First-principles data

compound	case	functional	remark	bond dissociation energy at 0 K [eV]
the gas-phase dissociation ZnCl(NSi2H6) → ZnCl + NSi2H6	-	PBE0-D3(BJ)//ωB97X-D3(BJ)	not checked against measurements	3.71
gas-phase dissociation Cu(OMe) → Cu + OCH3	-	CCSD(T)//ωB97X-D3(BJ)	not checked against measurements	2.66
gas-phase dissociation Mo(allyl)(CO) → Mo(allyl) + CO	-	r²SCAN-D4//ωB97X-D3(BJ)	not checked against measurements; a ground state's spin is unsure	1.85
the gas-phase dissociation MoO2Cl2(OH2) → MoO2Cl(OH2) + Cl	-	B2GP-PLYP-D3(BJ)//ωB97X-D3(BJ)	not checked against measurements	3.77
the gas-phase dissociation CuFCl → CuCl + F	-	B2GP-PLYP-D3(BJ)//ωB97X-D3(BJ)	not checked against measurements	2.84
the gas-phase dissociation Hf(GeH3)Cl3 → Hf(GeH3)Cl2 + Cl	-	PBE0-D3(BJ)//ωB97X-D3(BJ)	not checked against measurements	5.38
unimolecular gas-phase decomposition of TiCl2(OH)2 to TiCl2(OH) + OH	-	CCSD(T)//ωB97X-D3(BJ)	not checked against measurements; some of this molecule's thresholds have a large triples correction	4.51
cleavage of the Au(PH3)–Cl bond in gas-phase AuCl(PH3)	-	CCSD(T)//ωB97X-D3(BJ)	not checked against measurements	4.42
the gas-phase dissociation SiMe2F → SiMeF + CH3	-	r²SCAN-D4//ωB97X-D3(BJ)	not checked against measurements	2.48
the gas-phase dissociation Ru(CO)4(PH3) → Ru(CO)4 + PH3	-	PBE0-D3(BJ)//ωB97X-D3(BJ)	not checked against measurements	1.29
cleavage of the SiCl(OH)–O bond in gas-phase SiOCl(OH)	-	B2GP-PLYP-D3(BJ)//ωB97X-D3(BJ)	not checked against measurements	5.54
cleavage of the ScCl2–F bond in gas-phase ScFCl2	-	PBE0-D3(BJ)//ωB97X-D3(BJ)	not checked against measurements	6.69
gas-phase dissociation AlF3(py) → AlF3 + pyridine	py: pyridine	B2GP-PLYP-D3(BJ)//ωB97X-D3(BJ)	not checked against measurements	1.86
the gas-phase dissociation Cu(allyl)2 → Cu(allyl) + allyl	-	PBE0-D3(BJ)//ωB97X-D3(BJ)	not checked against measurements	1.49
gas-phase dissociation AlCl(NHtBu) → AlCl + NHtBu	-	B2GP-PLYP-D3(BJ)//ωB97X-D3(BJ)	not checked against measurements	2.28
cleavage of the SiCl(NH2)–Cl bond in gas-phase SiCl2(NH2)	-	CCSD(T)//ωB97X-D3(BJ)	not checked against measurements	2.64
the gas-phase dissociation InCl2(OH2) → InCl2 + H2O	-	ωB97M-V//ωB97X-D3(BJ)	not checked against measurements	0.64
gas-phase dissociation AlMe2(NSi2H6) → AlMe2 + NSi2H6	-	r²SCAN-D4//ωB97X-D3(BJ)	not checked against measurements	4.67
unimolecular gas-phase decomposition of GeF4(NH3) to GeF4 + NH3	-	r²SCAN-D4//ωB97X-D3(BJ)	not checked against measurements	0.78
unimolecular gas-phase decomposition of Ru(CO)4(OH2) to Ru(CO)3(OH2) + CO	-	ωB97M-V//ωB97X-D3(BJ)	not checked against measurements	1.02
gas-phase dissociation GaHMe → GaH + CH3	-	PBE0-D3(BJ)//ωB97X-D3(BJ)	not checked against measurements	1.52
cleavage of the ReOF3–F bond in gas-phase ReOF4	-	B2GP-PLYP-D3(BJ)//ωB97X-D3(BJ)	not checked against measurements	4.75
the gas-phase dissociation Mn(OAc)2 → Mn(OAc) + OAc	-	ωB97M-V//ωB97X-D3(BJ)	not checked against measurements	4.98
gas-phase dissociation Ta(NtBu)(NEtMe)2 → Ta(NtBu)(NEtMe) + NEtMe	-	B2GP-PLYP-D3(BJ)//ωB97X-D3(BJ)	not checked against measurements	3.95